Calculated properties

At the HSE06 on r2SCAN geometries level, an O atom (bonded to 1 In, 1 Ga and 1 Zn; 2.64 Å from the defect) at interstitial H (charge -1; as a hydroxyl; nearest metals Ga at 2.4 Å, Zn at 2.8 Å, In at 2.9 Å, Ga at 3.0 Å and Ga at 3.2 Å) in amorphous InGaZnO4 of low density (5.24 g/cm³) (remark: such values missed their lab check; a learned potential made the glass; it may ionize in a larger cell; metals trap two of the electrons, and in HSE06 such forms are almost never as stable as charge +1; includes a lasting rearrangement of the glass) shows a ¹⁷O quadrupole coupling C_Q (eQV_zz/h) of 5.17 MHz. According to r2SCAN+rVV10//rev-vdW-DF2, SiH2OH adsorbed on Ru(0001) (remark: the same calculation in rev-vdW-DF2 missed its lab check; a bond is so stretched that an adsorbate may be little more than its pieces; some starts fell apart, so it may be short-lived) has a ΔEf (vs. H2O(g), SiH4(g), H2(g)) of -3.70 eV. At the r2SCAN+rVV10 level, one W adatom on W(110) with substitutional Pt at x = 0.25 in the first atomic layer (remark: the added element's arrangement is assumed) shows an adatom–W bond length (shortest) at the lowest-barrier diffusion transition state of 2.32 angstrom, a vertical distance above the clean surface's outermost atom at the saddle of the minimum-barrier hop of 1.82 angstrom, a Bader charge at the transition state of the lowest-barrier hop of 0.15 e and an absolute value of the Hirshfeld-projected spin moment on the adatom, easiest-hop TS of 0.00 Bohr magnetons. According to r2SCAN+rVV10, the etch step (*O)2SiF2 + CF2(g) → (*O)SiF2-CF2-*O (CF2 inserting into the Si-O back bond) on α-quartz SiO2(0001) slab terminated with 9.7 fluorine atoms per nm² (1.44 nm² cell) (remark: this method missed its lab check on barriers) has an E_act (adsorbed reactants → TS) of 0.70 eV, a ΔETS vs. isolated reactants of 0.45 eV, a backward activation energy Ea,b of 1.15 eV and an overall reaction barrier, taken as the greatest climb from any state to one after it of 0.70 eV. According to r2SCAN+rVV10, the reaction Si2H6(g) + Cl* → SiH3* + SiH3Cl(g) (exchange with a surface group; the two bonds swap partners) at a surface Si atom that is rebonded to a step on Cl-covered Si(001)-2×1 with rebonded SB steps (4.73 nm² cell) (remark: not checked against measurements) has an adsorption energy prior to reaction, negative for binding of -0.31 eV. At the DFT (r2SCAN) level, the carbon–carbon complex (C_O–C_O) in m-zirconium(IV) oxide (charge +2, at a 3-fold site of O, C1 symmetry, local vibrational mode: the only one, mainly a stretch of C-C) (remark: its lab check passed, but had no case like this; the structure may be metastable in r2SCAN) shows a harmonic vibrational frequency of 1913 cm⁻¹ and an ω_harm (both defect ¹²C → ¹³C) of 1838 cm⁻¹. At the ωB97M-V/C-PCM//B3LYP-D4 level, B–O bond scission by H3PO4(aq) in the B(OH)2-OSi(OH)3 cluster model of borosilicate glass (3 further explicit waters, etchant at 1 mol/L, associative path) (remark: this method missed its lab check; the change with temperature is unreliable) shows a log₁₀(k_TST/s⁻¹) per bond (80 °C, [etchant] = 1 M) of 4.1 and a log₁₀(k_TST/s⁻¹) per bond (160 °C, [etchant] = 1 M) of 3.7. At the hybrid DFT (HSE06) level, Zr on Hf's site in monoclinic HfO2 (P21/c) (net spin 0 μB at charge 0 and 1 μB at charge -1) shows an acceptor ionization energy (0/-) of 5.60 eV and a (0/-) level's depth below the conduction band minimum of 0.12 eV. At the DD-PBE0 level, F_O in amorphous In-Ga-Zn-O (In:Ga:Zn = 3:2:1) (Fermi level at the conduction band minimum, against ½F2 and ½O2) (remark: a learned potential made the glass; not checked against measurements; some of its traps are shallow in r2SCAN, and may ionise in a larger cell) shows a SD of E_form over sites (charge state -1) of 0.59 eV. At the r2SCAN+rVV10 level, the reaction NH2(g) + H* → NH3(g) (abstraction by a radical) at a surface N adatom on AlN (0001) growth surface, 2×2, with N adatoms and H surface coverage (1.00 nm² cell) shows a zero-point correction to ΔE_rxn, from the separated reactants to the separated products of 0.10 eV. According to rev-vdW-DF2, inward transport of boron atoms at the (110)-oriented molybdenum surface (1.8 B atoms/nm², from its most stable site up to 2.15 Å deep to that 2.15 to 4.3 Å deep) (remark: not checked against measurements) has an overall electronic energy barrier (w/o ZPVE) of 1.71 eV, a ZPE correction to the activation energy of -0.06 eV and a frequency prefactor evaluated at 300 °C of 1.6e+13 s⁻¹. According to r2SCAN-D4/SMD//B3LYP-D4, W–O scission by 2 HF(aq) in the WO2(OH)-OWO2OH cluster representing WO3 (3 further explicit waters, etchant at 1 mol/L, its parts already together, a path on which the metal first binds the new group) (remark: this method missed its lab check; rough, as its top isn't a saddle; the metal has fewer neighbors than in many solids, so may react far more easily than its film; the metal may hold too few waters; ωB97M-V's barriers on metals are below measured ones; forms with a further bridge, which can be much lower, were left out) has a Gibbs energy of activation at 25 °C taken as the largest increase from the reactants or any preceding minimum of 47.0 kJ/mol and a log10 of the pseudo-first-order Eyring rate constant per bond in s⁻¹ at 25 °C and 1 mol/L preassociated etchant of 4.6. According to DFT (r2SCAN), vacancy-mediated copper diffusion in Nb2N (niobium subnitride) (#162) (on Nb's site, paired with a vacancy of Nb) (remark: not checked against measurements; activation energies built on it missed their lab check) has an activation energy for migration within the (001) plane of 2.80 eV, an upper limit on the migration energy for diffusion in all three dimensions of 3.15 eV and an E_saddle,max (solute hops) − E_min (solute–vacancy pair) of 2.80 eV. At the harmonic transition-state theory on RPBE//rev-vdW-DF2 level, the carbon-depositing step CCN* → CN* + C* on mixed aluminum/scandium-terminated Al3Sc(111) shows a log₁₀ of the forward rate constant kf (s⁻¹) at 200 °C of -4.5, a log₁₀ of the forward rate constant kf (s⁻¹) at 300 °C of -1.4 and a log₁₀ of the forward rate constant kf (s⁻¹) at 400 °C of 0.8. According to RPBE//rev-vdW-DF2, an atomic Cl adlayer on the Si/Ti-terminated C54-TiSi2(131) surface (a < b < c) (1.11 nm² cell) (remark: not checked against measurements; the surface itself rearranges; at best metastable in rev-vdW-DF2; a forced packing, past saturation) has a mean energy of formation per adsorbate from Cl2(g) at 11.8 per nm² of -1.09 eV. According to rev-vdW-DF2, NH2 adsorbed on Si-terminated CoSi2(111) has a net adsorbate charge (Bader partitioning of the electron density) of -0.63 e, an adsorption-induced work function shift Δφ for a surface area of 1.12 nm² per adsorbate of -0.53 eV and a wavenumber of the stiffest harmonic adsorbate mode of 3446 cm⁻¹. According to PBEsol on HSE06 geometries, a titanium interstitial in 4H-carborundum (4H polytype, charge 0, spin 1, about Cs symmetry, nucleus: C with 4 Si at 1.88 to 1.89 Å, 4.99 Å from the atom with the most spin, mean of 2 alike) (remark: the ground state is unsure) has a carbon-13 contact hyperfine coupling of 8.67 MHz, a b(¹³C) (where A∥ = a + 2b) of 0.34 MHz and an integrated spin magnetization in the atom's Voronoi volume of 0.007 electrons. At the r2SCAN+rVV10 level, a single Cu adatom on bare InP(110) (remark: this method missed its lab check on barriers; a lower route may have been missed) shows a ΔE_hop, easy direction of 0.415 eV.